| crystal | case | method | remark | result |
|---|---|---|---|---|
| reduced-density amorphous InGaZnO4 (ρ = 4.75 g cm⁻³) | Zn atom (neighbours O at 1.94, 1.95, 1.95 and 2.01 Å; nearest metal In at 2.95 Å), no defects, quench #7 | r2SCAN ΔSCF | not checked against measurements; a learned potential made the glass | Zn 2p binding energy relative to the average for zinc in the defect-free film -0.49 eV |
| hydroxylated α-cristobalite SiO2(101) with 4.9 single silanols per nm² | etch step (*O)2ZrF2 + HF(g) → (*O)ZrF3···*OH (HF adding across the Zr-O back bond; once the site has reacted with 1 HF; Zr in place of the reacting Si atom; the site also has a dative bond to *OH), A = 1.63 nm² per surface cell | ωB97M-V//r2SCAN+rVV10 | not checked against measurements | adsorption energy before reaction (negative if bound) -0.62 eV; reaction energy from the separated reactants to the product -0.73 eV; energy of reaction at the most stable site found, referenced to the separated reactants -0.83 eV |